Calculations on a RhPd₅(101) slab (P4/mmm) (thickness t = 8.0 Å) with GGA-PBEsol yield a surface energy of 2.10 J/m2.
With MS-PBEl, we obtain for YLuO₃ (R3c) (remark: doubtful) a hole mass (harmonic mean over directions) of 2.425 m_e.
Calculations on neutral Vac(Cu) (site 2 of 6) in ordered Mg₀.₇₅Zn₀.₂₅Cu₂ (Cm) (36-atom host supercell) with r²SCAN yield a mean outward shift of the defect site's first shell of neighbours of -0.031 Å and a largest shift of a host atom of 0.052 Å.
With AM05, we obtain for Ga(Sn) in PdAu₂Sn₃ (R3̄c) (doped with 8.33% gallium) a density of states within about 0.4 eV of the Fermi level of 0.366 states/eV per atom.
Calculations on ordered Ga₂GeSe₀.₅S₀.₅ (I4̄) with SevenNet-0 (machine-learned potential) yield a bulk modulus of 41 GPa.
Calculations on an ordered Rb₀.₅K₀.₅C(010) slab (Pnma) (thickness t = 8.6 Å) with DFT-LDA (remark: doubtful: it includes the strain energy of another functional's geometry) yield a surface energy of 0.33 J/m2.
With GGA-PBEsol, we obtain for an ordered YTe₀.₅Se₀.₅(112̄0) slab (P6₃/mmc) (thickness t = 4.1 Å) a surface energy of 0.82 J/m2.
Calculations on a LaZnAl(110) slab (C2/m) (thickness t = 7.9 Å) with DFT-LDA yield a work function of 3.30 eV.
Calculations on Ru(Mg) in akimotoite (MgSiO₃) (R3̄) (1/14 substitution) with HSE yield a computed widest gap near the Fermi level of 4.618 eV and a computed gap between filled and empty levels of 4.618 eV. Experiment gives undoped MgSiO3 (enstatite, Pbca) a band gap of 8.8 eV (300 K, normal-incidence specular reflectance).
Calculations on an ordered Ga₀.₆Al₀.₄P₀.₆Sb₀.₄(100) slab (Imm2) (thickness t = 4.0 Å) with HSE yield an ionization energy of 5.87 eV.
With MS-B86bl, we obtain for a PtNi₂(010) slab (Cmcm) (thickness t = 11.0 Å) (remark: doubtful) a spin polarisation near the Fermi level of -66.10 %.
With r²SCAN, we obtain for Pb substituting for Mo in Mo2C (P-31m) (1 in 18) a lattice constant a of 5.257 Å, a lattice constant c of 4.806 Å, a mean distance from the doped site to its 3 nearest neighbours of 2.423 Å and a change in volume per atom of 2.679 %.